An O atom (bonded to 2 In and 1 Ga; 3.45 Å from the defect) at an O vacancy holding one H (charge +1; as H on metal; the missing O was bonded to 2 In and 2 Ga; nearest metals Ga at 1.9 Å, Ga at 2.4 Å, In at 2.4 Å, In at 2.8 Å and In at 3.4 Å) in amorphous In-Ga-Zn oxide (In:Ga:Zn = 2:3:1) was studied in LAK on r2SCAN geometries (remark: such values missed their lab check; a learned potential made the glass), where its quadrupole coupling C_Q of ¹⁷O equals 4.42 MHz. Al–P bond cleavage in Al(OH)2(H2O)-PH2 (a cluster model of AlP) by HF in aqueous solution (3 additional explicit water molecules, 1 M etchant, pathway in which the metal first binds the incoming group) was studied in DLPNO-CCSD(T)/CBS//B3LYP-D4 plus ωB97M-V/SMD solvation (remark: this method missed its lab check; the metal has fewer neighbors than in many solids, so may react far more easily than its film; the metal may hold too few waters; ωB97M-V's barriers on metals are below measured ones), where its Gibbs energy barrier at 25 °C (largest rise from the reactants or any minimum reached first) equals 47.9 kJ/mol and its log10 of the Eyring rate per bond in s⁻¹ (25 °C, 1 mol/L of etchant) equals 4.4. An ordered monolayer of the thiol C12H23F3S (R-SH → RS* + H*, R = 12,12,12-trifluorododecyl, H* on a surface anion) on (-111) face of bare monoclinic ZrO2 (4.51 × 10¹⁴ molecules/cm², 2 per cell) was studied in rev-vdW-DF2 (remark: protons moved, so the layer isn't quite the equation's product), where its number of gauche bonds in the tails equals 0 per cell, its mean number of bonds to the surface equals 1.5 per molecule and its mean bond length from the molecule's S to the surface's Zr equals 2.91 Å. Within DFT (r2SCAN), an O atom (bonded to 2 In and 1 Ga; 3.70 Å from the defect) at interstitial H (charge +1; as a hydroxyl; nearest metals In at 2.5 Å, Ga at 2.6 Å, In at 2.6 Å, Ga at 2.8 Å and In at 2.8 Å) in amorphous indium-gallium oxide (2:1 In:Ga) (remark: such values missed their lab check; a learned potential made the glass) is found to have a quadrupole coupling C_Q of ¹⁷O of 5.43 MHz and a field-gradient asymmetry η of 0.37. The etch step (*O)2SiF2 + HF(g) + H2O(g) → (*O)SiF3 + *OH + H2O(g) (HF breaking the Si-O back bond, with H2O as the proton's relay; once the site has reacted with 1 HF) on amorphous SiO2 with 1.4 free OH per nm² (at the Si that starts bonded to F at 1.58, F at 1.58, O at 1.59 and O at 1.60 Å, whose 1.60 Å bond breaks, 1.45 nm² cell) was studied in r2SCAN+rVV10 (remark: not checked against measurements; a better way to the gas may need less; one patch of a glass that a learned potential made; one site of one small amorphous model; the surface is metastable, as it has a lower form), where its desorption energy of the gaseous product equals 1.21 eV. Within rev-vdW-DF2, an ordered monolayer of the phosphonic acid C12H11O3P (R-PO(OH)2 → RPO3H* + ½ H2, R = biphenyl-4-yl) on adsorbate-free Al(111) surface (remark: this kind of calculation missed its lab check; at one density or more, a proton has passed between the heads, so the equation gives their average form) is found to have a packing density with the lowest energy per molecule (out of 3.63, 4.15 and 4.84) of 3.63 molecules/nm². amorphous In2O3 (in cells of 150 atoms) was studied in DFT (r2SCAN) (remark: a learned potential made the glass), where its electronic dielectric constant equals 4.65 and its density equals 7.01 g/cm³. Within DD-r2SCAN, a substitutional Cu impurity at the La site in hexagonal La2O3 (net magnetization 0 μB (q = 0), 1 μB (q = -1)) (remark: it has rearranged away from the named sites; such barriers missed their lab check, and real ones can be far lower) is found to have a classical capture barrier from the configuration-coordinate curves (electron capture at charge 0) of 1.74 eV and a Marcus capture barrier (electron capture at charge 0) of 1.62 eV. the gas-phase silylation Rh(EtCp)(cod) + SiH4 → Rh(SiH3)(cod) + EtCpH (EtCpH: 1-ethylcyclopentadiene, cod: 1,5-cyclooctadiene) was studied in PBE0-D3(BJ)//ωB97X-D3(BJ) (remark: not checked against measurements; part of the path wasn't followed, so the barrier may be higher; a lower saddle may exist), where its transition-state enthalpy at 298 K (relative to the separated reactants, singlet path, step 2 of 2) equals 125.3 kJ/mol. Within LAK on r2SCAN geometries, an O atom (bonded to 1 In and 2 Ga; 2.97 Å from the defect) at an O vacancy (charge +2; the missing O was bonded to 1 In and 2 Ga; nearest metals Ga at 2.2 Å, In at 2.3 Å, Ga at 2.7 Å, Ga at 2.9 Å and Ga at 3.3 Å) in amorphous indium-gallium oxide (1:5 In:Ga) (remark: such values missed their lab check; a learned potential made the glass) is found to have a quadrupole coupling C_Q of ¹⁷O of 3.30 MHz. The reaction Si-O + HBr → Si-Br + H-O of one molecule with one Si-O bond in non-crystalline HfSiO4 (local geometry of one site picked for low-energy transition and final states: 1.6 Å bond from the attacked Si (4 O ligands) to the leaving O (bound to 2 Si, 130° apart)) was studied in r2SCAN on r2SCAN+rVV10 geometries (remark: not checked against measurements; a learned potential made the glass; other bonds change too; the search is unsure in glasses with a metal), where its energy of the molecule beside the bond before it reacts (relative to the free gas and the empty glass) equals 0.68 eV. Within r2SCAN molecular dynamics, the recoil ejection of SiBr from the surface of initially clean asymmetric-dimer Si(100)-p(2×2) with Br added to a coverage of 5.1 × 10¹⁴ atoms/cm² (17.2 eV center-of-mass recoil of SiBr along the outward normal, with its Si atom 2.10 Å below the highest atom and 3 Si-Si bonds to the substrate, cell area 1.18 nm², T = 0 K, one trajectory) is found to have a gain in potential energy (at 77.57 fs) of 8.02 eV, a gain in potential energy (at 90.94 fs) of 8.32 eV and a gain in potential energy (at 102.69 fs) of 8.10 eV. The recoil ejection of Zn from the surface of wurtzite ZnO (10-10) slab, initially bare and then modified by exchanging O for 2 F (0.7 per nm²) (Zn given momentum along the outward surface normal, 2 Zn-O and 2 Zn-F bonds to the rest of the surface, Δz = 1.36 Å below the highest atom, 1.34 nm² cell, 0 K) was studied in r2SCAN+rVV10 on r2SCAN geometries (remark: not checked against measurements), where its frozen-atom removal energy (to take neutral Zn far away with every atom frozen) equals 7.87 eV. SiH2I2* → SiH2I* + I* on NbSi2(10-12), Si-terminated, 7.8 CH3 nm⁻² precoverage (simulation cell of 1.53 nm² in the surface plane) was studied in harmonic transition-state theory on r2SCAN+rVV10//rev-vdW-DF2 (remark: the same calculation in rev-vdW-DF2 missed its lab check on clean surfaces' barriers; the surface itself rearranges; an adsorbed state may be short-lived; the saddle has no imaginary mode on a rigid slab; the layer rearranges into a higher form than its reference, and a lower one may exist; may include a further rebuilding of the surface; an earlier saddle may be higher), where its log10 of the backward rate constant in s⁻¹ (300 °C, per site at unit coverages) equals -1.8. an extra W atom in amorphous HfAl2O5 (charge +4, mean over cells) was studied in DD-PBE0 on r2SCAN geometries (remark: not checked against measurements; a learned potential made the glass; a saddle is unconfirmed; a lower path may be missing), where its barrier to migrate 10 Å from its lowest site equals 6.62 eV. the reaction Ru(hfac)2(CO)2* → Ru(hfac)2(CO)* + CO* on Ru(0001) precovered with 12.6 Si per nm² (1.59 nm² cell, hfac: hexafluoroacetylacetonate) was studied in rev-vdW-DF2 (remark: this method missed its lab check on clean surfaces' barriers; the layer has a lower arrangement that the search missed; the surface itself rearranges; the search may have missed a lower arrangement of the layer; it binds differently on the clean surface), where its energy of the transition state less that on the clean surface, both relative to the gas equals 2.83 eV.